Simulation summary

With harmonic transition-state theory on RPBE//rev-vdW-DF2, we obtain for the reaction Ru(PhEt)(chd)* → Ru(chd)* + PhEt* on Ru(0001) precovered with 7.5 CO per nm² (1.59 nm² cell, PhEt: ethylbenzene, chd: 1,3-cyclohexadiene) (remark: any barrier to entering the layer is left out; DFT didn't follow the whole path; the saddle is mainly another motion than the bond's breaking; may be too fast, as any rise to the separated fragments isn't counted) a log10 of the reactive uptake coefficient at 300 °C, excluding site blocking by the layer of -35.8.